First-principles data

amorphous indium gallium zinc oxide with an atomic ratio of In:Ga:Zn = 1:3:2, O atom (bonded to 2 Ga and 1 Zn; 3.93 Å from the defect) at an O vacancy holding one H (charge -1; as H on metal; the missing O was bonded to 2 Ga and 1 Zn; nearest metals Ga at 1.6 Å, Zn at 1.7 Å, Ga at 1.9 Å, Ga at 2.9 Å and Zn at 3.4 Å) by HSE06 on r2SCAN geometries (remark: such values missed their lab check; a learned potential made the glass; it may ionize in a larger cell; metals trap two of the electrons, and in HSE06 such forms are almost never as stable as charge +1; the sign means little, as η is near 1) -> quadrupole coupling C_Q of ¹⁷O -4.72 MHz
amorphous ternary oxide containing indium and gallium in a mole ratio of 3 to 1, O atom (bonded to 4 In; 3.47 Å from the defect) at an O vacancy holding one H (charge -1; as H on metal; the missing O was bonded to 3 In and 1 Ga; nearest metals In at 2.1 Å, In at 2.2 Å, Ga at 2.5 Å, In at 2.7 Å and In at 3.6 Å) by DFT-r2SCAN (remark: not checked against measurements; a learned potential made the glass; it may ionize in a larger cell; metals trap two of the electrons, and in HSE06 such forms are almost never as stable as charge +1; without the cell's charged background, about 0.2 eV higher per unit of positive charge; with the core hole its sign may differ) -> initial-state O 1s binding-energy shift (relative to its element's mean in the defect-free film) -0.01 eV, initial-state O 1s binding-energy shift (relative to the same atom without the defect) -0.10 eV
the reaction CH3CH2I* → CH3CHI* + H* on Ir(111) precovered with 2.5 Me-amd per nm², 1.61 nm² cell, Me-amd: N,N'-dimethylacetamidinate by harmonic transition-state theory on r2SCAN+rVV10//rev-vdW-DF2 (remark: the same calculation in rev-vdW-DF2 missed its lab check on clean surfaces' barriers) -> log10 of the forward rate constant in s⁻¹ (200 °C) 3.1, log10 of the forward rate constant in s⁻¹ (300 °C) 4.6, log10 of the forward rate constant in s⁻¹ (400 °C) 5.7, log10 of the backward rate constant in s⁻¹ (300 °C, per site at unit coverages) 0.2
a shorted capacitor of polar (Pca21) Hf0.5Zr0.5O2 (001) between W(110) electrodes, 8 cation planes thick, ordered alloy, bcc W strained to fit the film, abrupt single-domain model, polarization counted from cubic fluorite, with Sc in place of all the outermost cations and 1/2 O removed for each outermost cation at its top interface by PBEsol on r2SCAN+rVV10 geometries (remark: not checked against measurements; such voltages were far off in lab checks, mostly with the wrong sign) -> built-in voltage (top electron barrier minus bottom, at zero displacement field) -0.10 V
clean (111) surface of Ag, reaction MoO2Cl2 → MoO2Cl* + Cl* (dissociative adsorption), 1.15 nm² cell by rev-vdW-DF2//r2SCAN+rVV10 (remark: r2SCAN+rVV10 missed its lab check on barriers; the saddle may be that of another motion) -> activation barrier (largest rise from a minimum to a saddle) 0.12 eV, reverse barrier (largest rise from a minimum to a saddle) 0.09 eV
clean (110) surface of tungsten, C atom (bonded to 3 H and C) of intact adsorbed BuNH2, coverage 0.88 per nm² by r2SCAN on r2SCAN+rVV10 geometries -> Bader charge of C (ground state) 0.03 e
Si(111) with a full monolayer of atomic H in atop positions, ordered monolayer of the alkene C13H24 (Si-H* + R-CH=CH2 → Si-CH2CH2R*, R = undec-10-enyl), 5.21 molecules per nm², 2 per cell by rev-vdW-DF2 (remark: not checked against measurements) -> reaction energy per molecule (from the uncoated surface and the gas, negative if favourable) -1.55 eV, reaction energy per area (from the uncoated surface and the gas, negative if favourable) -8.1 eV/nm²
β-Si3N4(0001) with 6.0 NH2 and 6.0 NH per nm², band of the symmetric Ru-C stretch of C bonded to O and Ru (one mode per cell) at the reacting site after the step Ru(chd)(CO)3 → Ru(chd)(CO)2* + CO (chd = 1,3-cyclohexadiene), 1.5 nm² cell by rev-vdW-DF2 (remark: the product may have lower forms) -> mean length of the stretching bonds 1.889 Å
the aqueous oxidation of the Ge-Si bond of GeH(OH)2-SiH3 (a cluster model of SiGe) by H2O2 with F⁻, 3 further explicit waters, etchant at 1 mol/L, its parts already together, an alternative to the lowest path found, multistep oxidation by LC-ωPBE-D3(BJ)/SMD//B3LYP-D4 (remark: this method missed its lab check; rough, as a constrained structure stands in for a saddle; ωB97M-V's barriers for Ge and SiGe are far above those from measured etch rates) -> Gibbs energy barrier at 25 °C (largest rise from the reactants or any minimum reached first) 120.6 kJ/mol
oxidation of the Si-Si bond of SiH(OH)-Si by H2O2 with HCl in water, on an edge of a ten-atom silicon cage capped with H as on a (100) face (cluster model), 3 further explicit waters, etchant at 1 mol/L, its parts already together, multistep oxidation by PBE0-D3(BJ)/SMD//B3LYP-D4 (remark: this method missed its lab check; the change with temperature is unreliable) -> log10 of the Eyring rate per bond in s⁻¹ (80 °C, 1 mol/L of preassociated etchant) -2.8
Zn-Si codoped zincblende Al0.75Sc0.25N with 4.17% and 4.17% of the cations replaced, respectively, stress-free, one quasi-random Al32Sc12Si2Zn2N48 cell by DFT-r2SCAN (remark: not checked against measurements) -> lattice constant a 4.495 Å
MgO in Fm-3m, cleavage along the (111) plane, cut between atomic planes 1.21 Å apart, with O outermost on one side and Mg on the other by DFT-r2SCAN -> largest atomic magnetic moment (at a rigid opening of 1.4 Å) 0.26 μB, largest atomic magnetic moment (at a rigid opening of 1.9 Å) 0.58 μB, largest atomic magnetic moment (at a rigid opening of 2.6 Å) 0.73 μB, largest atomic magnetic moment (at a rigid opening of 3.6 Å) 0.79 μB
hydroxylated (001) surface of anatase TiO2 with 4.7 terminal OH groups per nm², C atom (in C6H15O3Ti; bonded to 3 H and C; one of 3 alike) of the adsorbed product of the step O-H* + Ti(OEt)4 → O-Ti(OEt)3* + EtOH, coverage 0.78 per nm² by PBEsol ΔSCF on r2SCAN+rVV10 geometries (remark: not checked against measurements; the real surface's full reconstruction is left out; the product may have lower forms) -> core-level C 1s binding-energy shift (relative to C bonded to 3 H and C in gaseous Ti(OEt)4) -0.18 eV
otherwise clean GaN(10-10) surface with a lone Al atom in the nearest same-kind top site that isn't bonded to the site, reaction NH3(g) + CH3* → NH2* + CH4(g) (exchange with a surface group; the molecule's H atom bonds to the surface group's C atom, and the rest of the molecule stays on the surface) at a surface Ga atom, a neighbouring N bears H, 1.32 nm² cell by r2SCAN+rVV10 (remark: not checked against measurements; includes a rearrangement after desorption) -> desorption energy of the gaseous product -0.11 eV
the aqueous cleavage of the Sc-N bond of ScF2(H2O)-NHSc(OH)2(H2O) (a cluster model of ScN) by HF with H3O⁺, 3 further explicit waters, etchant at 1 mol/L, its parts already together, a path on which the metal first binds the new group by LC-ωPBE-D3(BJ)/SMD//B3LYP-D4 (remark: this method missed its lab check; the metal has fewer neighbors than in many solids, so may react far more easily than its film; the metal may hold too few waters; ωB97M-V's barriers on metals are below measured ones; forms with a further bridge, which can be much lower, were left out) -> Gibbs energy barrier at 25 °C (largest rise from the reactants or any minimum reached first) 54.3 kJ/mol, log10 of the Eyring rate per bond in s⁻¹ (25 °C, 1 mol/L of preassociated etchant) 3.3
ferroelectric orthorhombic HfO2, H_i-Y_Hf complex, charge +1, spin 1/2, about C1 symmetry by DFT-HSE06 (remark: the electron may be partly the host's own) -> net spin on all the H atoms 0.00 electrons, net spin on all the Hf atoms -0.04 electrons, net spin on all the O atoms 1.04 electrons, net spin on all the Y atoms 0.00 electrons